r2SCAN with HSE06 band edges gives Se on S's site in GaPSeS3 [P1] (site 1a at 0.15 0.09 0.74, in the growth that favours it most) (remark: further charges may be stable) a formation energy with Fermi level in mid gap of 0.03 eV.
r2SCAN with HSE06 band edges gives Se vacancy in Be4Te3Se [P-4m2] (in the growth that favours it most) a formation energy with Fermi level in mid gap of 3.13 eV.
r2SCAN with HSE06 band edges predicts that a zinc vacancy (V_Zn) in tetragonal MgHgZn2S4 [I-42m, No. 121] (in the growth limit that most favours this defect) (remark: further charges may be stable) has a formation energy with Fermi level in mid gap of 1.77 eV.
r2SCAN+rVV10 with HSE06 band edges predicts that antisite zinc on the magnesium sublattice (Zn_Mg) in orthorhombic MgZnSe2 [Pmc21, No. 26] (in the growth limit that most favours this defect) has a formation energy with Fermi level in mid gap of 0.00 eV.
r2SCAN with HSE06 band edges predicts that a strontium vacancy (V_Sr) in brownmillerite-type Sr2In2O5 (in the growth limit that most favours this defect) (remark: further charges may be stable) has a formation energy with Fermi level in mid gap of 2.34 eV.
r2SCAN with HSE06 band edges gives interstitial strontium (Sr_i) in cubic Sr2NF [Fd-3m, No. 227] (in the growth limit that most favours this defect) (remark: further charges may be stable) a formation energy with Fermi level in mid gap of 4.71 eV.
r2SCAN with HSE06 band edges predicts that substitutional gallium on the tin site (Ga_Sn) in half-Heusler HfNiSn (in the growth limit that most favours this defect) has a formation energy with Fermi level in mid gap of 0.43 eV.
r2SCAN with HSE06 band edges predicts that substitutional aluminum on the magnesium site (Al_Mg) in monoclinic SrMgP3O2N5 [P21/c, No. 14] (in the growth limit that most favours this defect) (remark: further charges may be stable) has a formation energy with Fermi level in mid gap of 1.09 eV.
r2SCAN with HSE06 band edges gives interstitial oxygen (O_i) in triclinic Hf7ZrO16 [P1, No. 1] (in the growth limit that most favours this defect) (remark: further charges may be stable) a formation energy with Fermi level in mid gap of 1.21 eV.
r2SCAN+rVV10 with HSE06 band edges predicts that interstitial selenium (Se_i) in B1 PbSe (in the growth limit that most favours this defect) has a formation energy with Fermi level in mid gap of 1.87 eV.
r2SCAN with HSE06 band edges predicts that substitutional nitrogen on the oxygen site (N_O) in θ-Al2O3 (most favourable growth environment for this defect, position 4i, (x, y, z) = (0.5, 0, 0.76)) has a formation energy with Fermi level in mid gap of 2.04 eV.
r2SCAN with HSE06 band edges gives substitutional fluorine on the oxygen site (F_O) in rhombohedral HgCdO2 [R-3m, No. 166] (in equilibrium with the competing phases the host would decompose into) (remark: further charges may be stable) a formation energy with Fermi level in mid gap of 0.54 eV.